- vacant O site near the boundary between Al2SiO5 and GaN(0001), 3.0 Å on the Al2SiO5 side of interface 1 (Ga-face GaN(0001)/a-Al2SiO5), 1 Al + 1 Si coordinated site: HISS (remark: one site in one model; shallow levels aren't counted; includes a wider rearrangement of the stack; a lower structure may be missing) most stable defect charge state with the Fermi energy at the valence-band maximum of GaN 2 e, stable charge state at the CBM of GaN 0.00 e
- O vacancy with added N near the Al2O3/GaN(0001) interface, 0.8 Å inside the a-Al2O3 layer, measured from interface 1 with the Ga-face (0001) of GaN: TASK (remark: one site in one model; shallow levels aren't counted) most stable defect charge state with the Fermi energy at the valence-band maximum of GaN 1 e, stable charge state at the CBM of GaN -1 e
- vacancy on the Ga site near the interface of SiO2 and GaN (1-100), depth 6.2 Å in GaN from interface 2, 4 N nearest neighbours: TASK (remark: one site in one model; shallow levels aren't counted; a broken-symmetry spin state) most stable defect charge state with the Fermi energy at the valence-band maximum of GaN 1 e, stable charge state at the CBM of GaN -3 e
- interstitial H near the HfO2/GaN(0001) interface, z = 1.3 Å into the a-HfO2 from interface 1, GaN Ga face (0001) against amorphous HfO2, coordination 1 O (q = +1) and 2 Hf (q = -1): TASK (remark: one site in one model; shallow levels aren't counted; includes a wider rearrangement of the stack) most stable defect charge state with the Fermi energy at the valence-band maximum of GaN 1 e, stable charge state at the CBM of GaN -1 e